Calculated properties

[ωB97M-V//r²SCAN+rVV10] amorphous SiO2 with 4.1 F per nm², reaction RuO4 → RuO4* (with its Ru=O added across a bond of the surface's Si, which opens), 1.45 nm² cell (remark: not checked against measurements; its electronic state is in doubt; one patch of a glass that a learned potential made; the product is barely a minimum; the slab has a lower form): adsorbed-product state energy with respect to the isolated reactants = 0.69 eV
[optB88-vdW//r²SCAN+rVV10] bare Mo(110), reaction Mo(CO)6 → Mo(CO)5* + CO* at a full inhibitor layer of hexafluoroacetylacetone (enol) (bound by Hhfac → C5HO2F6* + ½ H2; 2.6 per nm²), 1.54 nm² cell (remark: not checked against measurements; the inhibitors move aside, over an unknown barrier): adsorbed-product state energy with respect to the isolated reactants = 1.65 eV